{"compound": "N on O's site with added F near the interface of amorphous SiO₂ on amorphous InGaZnO₄ (model 2)", "system": "1.5 Å into the amorphous InGaZnO4 from interface 1", "method": "r²SCAN", "remark": "one site in one model; one charge is only metastable; the glass itself may hold the carrier; the same calculation in HSE06 missed its lab check", "thermodynamic charge-state transition energy (-1/-2) measured from the valence band top of amorphous InGaZnO₄ [eV]": 2.33}